We ran r2SCAN+U+rVV10 on rubidium iron palladium chloride (RbFe2PdCl8) in C2/m and found that its Rb 4p orbital occupancy per atom is 6.0, its occupied Rb 4p band centre relative to the VBM is -10.37 eV, its Fe 3d orbital occupancy per atom is 5.9, its occupied Fe 3d band centre relative to the VBM is -6.66 eV, its Pd 4d orbital occupancy per atom is 9.0 and its occupied Pd 4d band centre relative to the VBM is -1.44 eV. When titanium nickel aluminum silicide (Ti3NiAl3Si2) in P-62m is calculated with r2SCAN, the Ti 3d orbital occupancy per atom is 3.0, the barycentre of the filled part of the Ti 3d band referenced to the Fermi energy is -1.83 eV, the Ni 3d orbital occupancy per atom is 8.9, the barycentre of the filled part of the Ni 3d band referenced to the Fermi energy is -2.68 eV, the Al 3p orbital occupancy per atom is 2.4 and the barycentre of the filled part of the Al 3p band referenced to the Fermi energy is -4.14 eV. We ran r2SCAN on SrBi4Si3O13 in P63 and found that its G is 48.4 GPa, its Young modulus is 120 GPa, its Poisson's ratio is 0.24, its density is 6.90 g/cc, its B is 76.7 GPa and its universal anisotropy index (5G_V/GR + KV/KR − 6) is 0.09. We ran r2SCAN + spin-orbit coupling on Cs2PdCl2F4 in I4/mmm and found that its hole-band spin splitting is 0.00 meV, its valence-band spin-splitting constant is 0.00 eV Å, its spin splitting of the conduction band is 0.00 meV and its conduction band spin splitting parameter αc is 0.00 eV Å. When potassium nickel palladium oxide (K3NiPd3O8) in C2/m is calculated with r2SCAN+U, the electron density-of-states effective mass is 6.8 m0, the effective DOS Nc (T = 300 K) is 4.5e+20 cm^-3, the energy of the next same-spin conduction band above the lowest conduction band is 0.00 eV, the hole effective mass mh* is 17 m0, the effective hole mass for density of states calculations is 12 m0 and the NV (300 K) is 1e+21 cm^-3. We ran r2SCAN on strontium nickel silicide (SrNi4Si4) in P42/nmc and found that its ⟨ε2^inter⟩ (800–2500 nm) is 29. When ZrNiSiP in P4/nmm is calculated with r2SCAN, the free-carrier plasma frequency is 3.49 eV, the RMS Fermi velocity is 3.17 ×10⁵ m/s, the ρ·λ is 17.9 ×10⁻¹⁶ Ω m², the minimum plasma energy ħω_p is 2.08 eV, the Drude plasma energy (maximum over directions) is 4.02 eV and the resistivity–mean free path product along the best axis is 13.7 ×10⁻¹⁶ Ω m². We ran r2SCAN on calcium platinum phosphide (CaPt4P2) in P42/mnm and found that its average QTAIM atomic volume of Ca is 12.1 Å3, its average QTAIM atomic volume of Pt is 18.3 Å3 and its average QTAIM atomic volume of P is 13.9 Å3. When Mg4Rh2CuAu in R-3m is calculated with r2SCAN, the worst-axis ρ0λ is 11.3 ×10⁻¹⁶ Ω m². When calcium bismuth tantalum oxide (Ca2BiTaO6) in R-3 is calculated with r2SCAN shifted to the HSE06 gap + spin-orbit coupling, the static index of refraction (electronic only) is 2.22, the optical dielectric constant is 4.92, the RI at 589 nm is 2.33, the static electronic birefringence is 0.044, the 589 nm birefringence is 0.034 and the Abbe number is 13. When Y2TiPt9 in P4/mmm is calculated with r2SCAN, the bare Drude plasma energy is 3.75 eV, the lowest bare plasma energy over all polarisations is 3.53 eV, the lowest plasmon energy is 12.46 eV, the opaque-surface solar absorptance α_sol is 42 %, the luminous transmittance T_lum for a 10 nm thin film is 12 % and the width of the photon-energy range with hyperbolic dispersion is 0.00 eV. When Fe3Ir in P63/mmc is calculated with r2SCAN, the calculated band gap is 0.00 eV. We ran r2SCAN+rVV10 on PdSbTe4 in P2/m and found that its density of states at the Fermi energy is 0.47 per eV per atom. When VWCr2 in Fm-3m is calculated with r2SCAN, the nearest-neighbour bond length d(V–Cr) is 2.58 Å and the nearest-neighbour bond length d(W–Cr) is 2.58 Å. When thallium praseodymium terbium sulfide (Tl3Pr2TbS6) in C2/m is calculated with r2SCAN+rVV10 (remark: 4f levels left out), the energy above the convex hull is 4 meV/atom, the density is 6.30 g/cc and the E_form (SOC) is -1.650 eV per atom. We ran r2SCAN on Mg2IrAg in Fm-3m and found that its R(450 nm) is 54 %, its R(550 nm) is 65 %, its R(633 nm) is 70 % and its R(650 nm) is 69 %. When PtSe2Br2 in C2/m is calculated with r2SCAN+rVV10, the volume is 24.7 Å³ per atom. We ran r2SCAN+U shifted to the HSE06 gap on TiP3O9 (titanium(III) metaphosphate) in Cc and found that its real part of the refractive index for E ∥ b at 589 nm is 1.63, its 589 nm index of refraction with vibration direction nearly normal to (001) is 1.64 and its n(589 nm) at 3° from the a axis is 1.65. When barium nickel nitride (BaNiN) in P4/mmm is calculated with r2SCAN, the unsigned quadrupole coupling constant (QCC) of Ni is 11.7 MHz, the highest Ni NQR frequency is 5.84 MHz, the main component Vzz of the EFG tensor at N is -3.26 ×10²¹ V/m², the N quadrupolar asymmetry parameter ηQ is 0.00, the unsigned quadrupole coupling constant (QCC) of N is 1.61 MHz and the highest N NQR frequency is 1.21 MHz. We ran HSE06 on calcium plutonium vanadium oxide (CaPuV2O8) in I-4m2 and found that its calculated band gap is 3.27 eV. When mercury niobium oxide (HgNb2O6) in C2/m is calculated with r2SCAN, the electron density-of-states effective mass is 1.1 m0, the effective DOS Nc (T = 300 K) is 2.9e+19 cm^-3, the gap to the next-higher conduction band is 0.67 eV, the hole effective mass mh* is 1.0 m0, the effective hole mass for density of states calculations is 1.2 m0 and the NV (300 K) is 3.3e+19 cm^-3. When Mg(CH2N5)2·4H2O in P-1 is calculated with r2SCAN + spin-orbit coupling, the hole-band spin splitting is 0.00 meV, the valence-band spin-splitting constant is 0.00 eV Å, the spin splitting of the conduction band is 0.00 meV and the conduction band spin splitting parameter αc is 0.00 eV Å. We ran r2SCAN on the Sr-In-Al compound SrIn2Al2 in I4/mmm and found that its ⟨ε2^inter⟩ (800–2500 nm) is 23. When LaIr2Al5 in Immm is calculated with r2SCAN, the Al 3p orbital occupancy per atom is 2.1 and the barycentre of the filled part of the Al 3p band referenced to the Fermi energy is -3.57 eV. When sodium aluminum vanadium fluoride (NaAlVF6) in P-31c is calculated with r2SCAN+U, the Al 3p orbital occupancy per atom is 0.5, the occupied Al 3p band centre relative to the VBM is -7.64 eV, the V 3d orbital occupancy per atom is 3.4, the occupied V 3d band centre relative to the VBM is -0.64 eV, the F 2p orbital occupancy per atom is 5.7 and the occupied F 2p band centre relative to the VBM is -6.32 eV. We ran r2SCAN on NaNb2O4(AsO4) in P21/c and found that its hole effective mass along the a axis is 2.8 m0 and its b-axis hole mass mh,b is 16 m0. When ZrTe3O8 in Ia-3 is calculated with r2SCAN, the Zr 4d orbital occupancy per atom is 1.7, the occupied Zr 4d band centre relative to the VBM is -3.32 eV, the Te 5s orbital occupancy per atom is 1.4, the occupied Te 5s band centre relative to the VBM is -7.78 eV, the Te 5p orbital occupancy per atom is 1.9 and the occupied Te 5p band centre relative to the VBM is -3.86 eV. When yttrium tin selenide (Y3SnSe2) in Immm is calculated with r2SCAN+rVV10, the main component Vzz of the EFG tensor at Sn is 1.79 ×10²¹ V/m², the Sn quadrupolar asymmetry parameter ηQ is 0.36, the main component Vzz of the EFG tensor at Se is 1.34 ×10²¹ V/m² and the Se quadrupolar asymmetry parameter ηQ is 0.82. We ran r2SCAN on hafnium cobalt silicide (HfCo3Si2) in P6/mmm and found that its Fermi-level DOS projected onto Hf 5d orbitals (per eV per Hf atom) is 0.29, its Fermi-level DOS projected onto Co 3d orbitals (per eV per Co atom) is 0.52 and its Fermi-level DOS projected onto Si 3p orbitals (per eV per Si atom) is 0.19. We ran r2SCAN+rVV10 on the Ba-Sr-Pt-Zn compound BaSrPtZn in R3m and found that its ⟨q_Bader⟩(Ba) is 0.97 e, its ⟨q_Bader⟩(Sr) is 0.85 e, its ⟨q_Bader⟩(Pt) is -1.68 e and its ⟨q_Bader⟩(Zn) is -0.14 e. When NiAl2Si in P-3m1 is calculated with r2SCAN, the Re εr at 633 nm wavelength is -3.8 and the imaginary part of the dielectric function at 633 nm is 17. When the Y-Hf-Ni-Al compound YHfNi2Al4 in Amm2 is calculated with r2SCAN, the nearest-neighbour bond length d(Ni–Al) is 2.42 Å, the nearest-neighbour bond length d(Hf–Ni) is 2.64 Å and the nearest-neighbour bond length d(Y–Ni) is 2.71 Å.